First-principles data

Compound & Space group & Case & Functional & Remark & Result \\
\hline
LaPtAuAl2 & - & (100) film, about 9 Å thick (on the ordered crystal's own axes) & PBEsol & - & a-axis lattice constant 4.368 angstrom; unit cell dimension b 10.37 angstrom; mean nearest-neighbor separation 2.633 angstrom; thickness t measured between outermost atomic centres 6.864 angstrom \\
Mo$_{2}$Se$_{3}$Te & Pm, No. 6 & neutral Mo vacancy ($\mathrm{V_{Mo}}$) (next to 2 Mo, 5 Se and 1 Te), 24 atoms per supercell & r²SCAN+D3(BJ) & - & average displacement of first-nearest-neighbor atoms away from the defect site -0.129 angstrom; displacement d$_{max}$ of the most displaced host atom 1.086 angstrom \\
Sc2Te & - & (100) film, about 8 Å thick, with Hf for the outermost Sc & PBEsol & - & mean nearest-neighbor separation 2.932 angstrom; thickness t measured between outermost atomic centres 5.336 angstrom; d$_{NN}$ between a substituted site and the rest of the film 2.922 angstrom \\
HfZn2Ga2 & Cmcm & - & PBEsol & without LO-TO splitting & top zone-centre optical mode 225 1/cm \\
Zn$_{4}$PdCa$_{2}$Si$_{3}$ & P-4m2, No. 115 & substitutional Ga on the Zn site ($\mathrm{Ga_{Zn}}$) (site 3 of 3), substituted fraction x = 1/12 & r2SCAN & - & a-axis lattice constant 4.081 angstrom; lattice constant c 10.67 angstrom; avg. dopant–NN distance (5 neighbors) 2.509 angstrom; relative change in volume per atom 0.252 % \\
Ni$_{6}$TiGe$_{6}$ (10-11) surface & P6/mmm, No. 191 & film thickness 11.3 Å & MACE-MPA-0 (machine-learned potential) & - & γ$_{surf}$ 1.29 J/m2 \\
IrRu$_{3}$Hf$_{4}$ (1 0 0) surface & I4/mmm, No. 139 & film thickness 11.4 Å & LDA & - & average DOS within approximately ±0.2 eV of the Fermi level 0.526 states/eV per atom \\
Mg$_{3}$Ba (0001) surface & P6$_{3}$/mmc, No. 194 & film thickness 5.4 Å & SCAN+rVV10 & - & workfunction 2.64 eV \\